Computed values

[PBEsol] Ca₂ScPd₃, thin (101)-oriented layer, approximately 10 Å thick, indexed in the unit cell of the ordered structure: lattice parameter a = 3.350 angstrom, b = 11.06 angstrom, average nearest-neighbour interatomic distance = 2.753 angstrom, vertical distance between the top and bottom atoms = 8.401 angstrom
[BEEF-vdW] CoIrF₆ (space group R-3), Fe_Co defect, substituted fraction x = 1/4 (remark: doubtful: it includes the strain energy of another functional's geometry): substitution energy = -1.19 eV
[r2SCAN] MnPtCu₂ (space group I4/mmm), (100) slab, 3.7 Å thick: magnetization M = 1.22 Bohr magnetons per atom
[HSE06] Ta₅Ru₆Ni (space group Immm), (001) slab, 12.8 Å thick: DOS within ~0.2 eV of EF = 0.409 states/eV per atom
[r2SCAN] Mn₂Fe₃Al₃ (space group Immm): DOS within ~0.4 eV of EF = 0.756 states/eV per atom
[vdW-DF3-opt2] ordered PbSe₀.₇₅Te₀.₂₅ (space group P2₁/m), (001) slab, 10.1 Å thick (remark: doubtful: it includes the strain energy of another functional's geometry): surface energy γ = 0.50 J m⁻²
[r2SCAN+SOC] MgIrRhAl (space group F-43m), (110) slab, 8.5 Å thick (remark: doubtful: it includes the strain energy of another functional's geometry): surface energy γ = 2.16 J m⁻²
[HISS] CuInS2, (010) film, about 8 Å thick (on the ordered crystal's own axes), with O for the outermost S: ionisation energy = 5.83 eV
[HSE06] Au₂In₆Sn (space group P-3m1), neutral V_Sn defect, 36-atom simulation cell, with respect to the elemental phases (remark: doubtful: it includes the strain energy of another functional's geometry): energy of formation = 0.52 eV
[r2SCAN] SrCa₅Ni₃Si₉ (space group Amm2): DOS within ~0.4 eV of EF = 0.319 states/eV per atom, enthalpy of mixing ΔH_mix from the P-62m end members Ca₂NiSi₃ and Sr₂NiSi₃ = 14.13 meV per atom
[r2SCAN] Ta2Ni3PdAu2 (space group C222): DOS within ~0.4 eV of EF = 0.711 states/eV per atom, arithmetic mean of the Voigt and Reuss shear moduli = 59.59 GPa, aggregate Young's modulus Y (VRH) = 164.3 GPa, enthalpy of mixing ΔH_mix from the I4/mmm end members TaPd₂Au and TaNi₂Au = 32.33 meV per atom, Poisson's ratio (Voigt–Reuss–Hill average) = 0.378, longitudinal wave speed cL in a polycrystal = 4.496 km s⁻¹
[MACE-MPA-0 (machine-learned potential)] ZrSnTe₄ (space group Imma): arithmetic mean of the Voigt and Reuss shear moduli = 6.64 GPa, aggregate Young's modulus Y (VRH) = 17.53 GPa, Poisson's ratio (Voigt–Reuss–Hill average) = 0.320, longitudinal wave speed cL in a polycrystal = 2.092 km s⁻¹, transverse elastic wave velocity in the polycrystal = 1.077 km s⁻¹, Debye temperature from elastic constants = 110.0 K
[r2SCAN] Sc2Cu2Sn (space group P4/mbm), (100) surface, 7.1 Å film (remark: doubtful): DOS within ~0.2 eV of EF = 0.701 states/eV per atom
[r2SCAN] ZnSi₂O₅ (space group Cmcm), (001) slab, 4.9 Å thick: conduction band minimum below the vacuum level = 4.01 eV
[PBEsol] SrInP, thin (100)-oriented layer, approximately 7 Å thick, indexed in the ordered unit cell, with Ca on the outermost Sr sites: average nearest-neighbour interatomic distance = 2.602 angstrom, vertical distance between the top and bottom atoms = 5.636 angstrom, distance from a substituted site to the nearest host atom in the film = 2.663 angstrom
[r2SCAN+D3(BJ)] rhombohedral BiI3 (space group R-3): C44 = 5.08 GPa, Poisson's ratio (Voigt–Reuss–Hill average) = 0.253
[HSE12s] ordered Zr₀.₇₅Ti₀.₂₅S₂ (space group R-3m): calculated minimum direct energy gap = 1.398 eV
[HSE06] TiCoAl (space group I4mm), Nb_Ti defect, substituted fraction x = 1/9: DOS within ~0.4 eV of EF = 0.603 states/eV per atom
[PBEsol] MgZn2-type Mg₂Eu, (10-10) slab, 16.2 Å thick: DOS within ~0.2 eV of EF = 1.181 states/eV per atom, spin polarisation near the Fermi level = 27.97 %, maximum spin magnetic moment on a single atom = 7.094 μB
[r2SCAN] Zr2NiP2 (space group P63/mmc), (10-10) surface, 13.0 Å film: DOS within ~0.2 eV of EF = 0.329 states/eV per atom
[r2SCAN] Nb₈Ru (space group I4/mmm), (101) slab, 12.3 Å thick: DOS within ~0.2 eV of EF = 0.915 states/eV per atom
[LDA] YRhNiB₂C (space group I-4m2), (100) slab, 7.2 Å thick: DOS within ~0.2 eV of EF = 0.342 states/eV per atom
[r2SCAN+rVV10] Li₂IrSi₃ (space group P6₃/mmc): DOS within ~0.4 eV of EF = 0.259 states/eV per atom
[HSE06] TiPt₉Pd₂ (space group P4/mmm), neutral Ti_Pt defect (site 1 of 4), 24-atom supercell: DOS within ~0.4 eV of EF = 0.803 states/eV per atom